[r2SCAN+U] ZnMoF5 in #15 (remark: the magnetic order is undecided): largest local moment = 1.73 μ_B, magnetic polarization J = 0.00 T, energy of the lowest non-ferromagnetic order relative to the ferromagnetic state = 0.0 meV per magnetic atom
[r2SCAN+U] CuNi3O4 in #140: largest local moment = 1.66 μ_B, magnetic polarization J = 0.00 T, energy of the lowest non-ferromagnetic order relative to the ferromagnetic state = -85 meV per magnetic atom
[r2SCAN+U] BeAlCrO4 in Pnma: largest local moment = 2.47 μ_B, magnetic polarization J = 0.00 T, energy of the lowest non-ferromagnetic order relative to the ferromagnetic state = -2 meV per magnetic atom
[DFT-r2SCAN] FeAlN2 in #115: largest local moment = 3.25 μ_B, magnetic polarization J = 0.00 T, energy of the lowest non-ferromagnetic order relative to the ferromagnetic state = -477 meV per magnetic atom
[r2SCAN+U] Mn3PtO6 in #65: largest local moment = 4.23 μ_B, magnetic polarization J = 1.22 T, spin polarization ratio at the Fermi energy (absolute value) = 68 %, energy of the lowest non-ferromagnetic order relative to the ferromagnetic state = 27 meV per magnetic atom